clean NiAl(110) surface after uptake of 13.0 H atoms/nm², surface unit cell of 0.92 nm²
functional: r2SCAN+rVV10
mean QTAIM (Bader) atomic charge in the starting surface, surface Ni subsequently bonded to 2 added H: -1.81 e
mean net atomic charge (Bader) after modification, surface Ni with 2 added H neighbors: -1.26 e
mean d(Ni–Al) of intact back bonds, pre-modification, surface Ni receiving 2 added H: 2.448 Å
mean d(Ni–Al) of intact back bonds, post-modification, surface Ni with 2 added H: 2.485 Å

Mo(110) + 14.3 Br/nm² (adsorbed on the bare surface), surface unit cell of 0.84 nm²
functional: r2SCAN+rVV10
remark: a rebuilt layer, which a real surface needn't reach
mean QTAIM (Bader) atomic charge in the starting surface, surface Mo subsequently bonded to 2 added Br: -0.07 e
mean net atomic charge (Bader) after modification, surface Mo with 2 added Br neighbors: 0.28 e
initial mean bond distance to back-bonded Mo neighbors, intact bonds, for surface Mo that takes up 2 added Br: 2.695 Å
mean bond distance from surface Mo carrying 2 added Br to its back-bonded Mo neighbours, intact bonds, after modification: 2.701 Å

F-adsorbed cubic TaN(100) (θ = 7.8 F/nm², initially adsorbate-free surface), surface unit cell of 0.77 nm²
functional: r2SCAN+rVV10
remark: r2SCAN+rVV10's magnetism here may be an artefact; the starting surface has a lower form
mean QTAIM (Bader) atomic charge in the starting surface, surface Ta subsequently bonded to 1 added F: 1.90 e
mean net atomic charge (Bader) after modification, surface Ta with 1 added F neighbors: 2.39 e
mean d(Ta–N) of intact back bonds, pre-modification, surface Ta receiving 1 added F: 2.189 Å
mean d(Ta–N) of intact back bonds, post-modification, surface Ta with 1 added F: 2.207 Å

Cu(110) + 16.7 Br/nm² (adsorbed on the bare surface), surface unit cell of 0.72 nm²
functional: r2SCAN+rVV10
remark: a rebuilt layer, which a real surface needn't reach
mean QTAIM (Bader) atomic charge in the starting surface, surface Cu subsequently bonded to 2 added Br: -0.01 e
mean net atomic charge (Bader) after modification, surface Cu with 2 added Br neighbors: 0.31 e
initial mean bond distance to back-bonded Cu neighbors, intact bonds, for surface Cu that takes up 2 added Br: 2.493 Å
mean bond distance from surface Cu carrying 2 added Br to its back-bonded Cu neighbours, intact bonds, after modification: 2.564 Å

OH/NH-terminated β-Si3N4(0001) (6.0/6.0 per nm²) after swapping 6.0 OH per nm² for Cl, surface unit cell of 1.50 nm²
functional: r2SCAN+rVV10
remark: the starting surface has a lower form
mean QTAIM (Bader) atomic charge in the starting surface, surface Si subsequently bonded to 1 added Cl: 3.25 e
mean net atomic charge (Bader) after modification, surface Si with 1 added Cl neighbors: 3.18 e
mean d(Si–N) of intact back bonds, pre-modification, surface Si receiving 1 added Cl: 1.724 Å
mean d(Si–N) of intact back bonds, post-modification, surface Si with 1 added Cl: 1.708 Å

rearranged bare monoclinic HfO2(001) after replacement of 0.9 O/nm² with 2 Cl each, surface unit cell of 1.05 nm²
functional: r2SCAN+rVV10
mean QTAIM (Bader) atomic charge in the starting surface, surface Hf subsequently bonded to 1 added Cl: 2.66 e
mean net atomic charge (Bader) after modification, surface Hf with 1 added Cl neighbors: 2.64 e
mean d(Hf–O) of intact back bonds, pre-modification, surface Hf receiving 1 added Cl: 2.088 Å
mean d(Hf–O) of intact back bonds, post-modification, surface Hf with 1 added Cl: 2.074 Å

rutile-type SnO2(110) slab with 1.6 HCl per nm² adsorbed on its originally bare surface, surface unit cell of 1.29 nm²
functional: r2SCAN+rVV10
remark: sensitive to the slab's thickness
mean QTAIM (Bader) atomic charge in the starting surface, surface Sn subsequently bonded to 1 added Cl: 2.53 e
mean net atomic charge (Bader) after modification, surface Sn with 1 added Cl neighbors: 2.52 e
mean d(Sn–O) of intact back bonds, pre-modification, surface Sn receiving 1 added Cl: 2.035 Å
mean d(Sn–O) of intact back bonds, post-modification, surface Sn with 1 added Cl: 2.084 Å

Cl-adsorbed NiSi(010) (14.2 atoms/nm² on the bare surface, Pnma setting with b shortest), surface unit cell of 1.13 nm²
functional: r2SCAN+rVV10
remark: a rebuilt layer, which a real surface needn't reach; the starting surface has a lower form
mean QTAIM (Bader) atomic charge in the starting surface, surface Ni subsequently bonded to 1 added Cl: -0.44 e
mean net atomic charge (Bader) after modification, surface Ni with 1 added Cl neighbors: -0.22 e
mean d(Ni–Si) of intact back bonds, pre-modification, surface Ni receiving 1 added Cl: 2.309 Å
mean d(Ni–Si) of intact back bonds, post-modification, surface Ni with 1 added Cl: 2.310 Å

OH-bearing a-InGaZnO4 + 6.9 HF(ads)/nm² in a rearranged geometry, surface unit cell of 1.16 nm²
functional: r2SCAN+rVV10
remark: a rebuilt layer, which a real surface needn't reach; one patch of a glass that a learned potential made
⟨q_Bader⟩ before modification, lifted surface O bonded to 1 added H: -1.24 e
average Bader charge after modification on lifted surface O bonded to 1 added H: -1.23 e

initially bare TiN(100), after replacing 2.8 N per nm² by 3 Cl each, 0.71 nm² cell
functional: r2SCAN+rVV10
remark: a rebuilt layer, which a real surface needn't reach
⟨q_Bader⟩ before modification, lifted surface Ti bonded to 4 added Cl: 1.84 e
average Bader charge after modification on lifted surface Ti bonded to 4 added Cl: 1.79 e

Ni(111) + 6.4 Cl/nm² (adsorbed on the bare surface), surface unit cell of 0.62 nm²
functional: r2SCAN+rVV10
mean QTAIM (Bader) atomic charge in the starting surface, surface Ni subsequently bonded to 1 added Cl: -0.04 e
mean net atomic charge (Bader) after modification, surface Ni with 1 added Cl neighbors: 0.15 e
initial mean bond distance to back-bonded Ni neighbors, intact bonds, for surface Ni that takes up 1 added Cl: 2.446 Å
mean bond distance from surface Ni carrying 1 added Cl to its back-bonded Ni neighbours, intact bonds, after modification: 2.446 Å

W(110) + 1.2 F/nm² (adsorbed on the bare surface), surface unit cell of 0.85 nm²
functional: r2SCAN+rVV10
mean QTAIM (Bader) atomic charge in the starting surface, surface W subsequently bonded to 1 added F: -0.07 e
mean net atomic charge (Bader) after modification, surface W with 1 added F neighbors: 0.23 e
initial mean bond distance to back-bonded W neighbors, intact bonds, for surface W that takes up 1 added F: 2.718 Å
mean bond distance from surface W carrying 1 added F to its back-bonded W neighbours, intact bonds, after modification: 2.740 Å